Computed values

Q: What does r²SCAN give for Fe2MnTi3 (space group #123)?
A: The spin polarisation near the Fermi level is -54.20 %.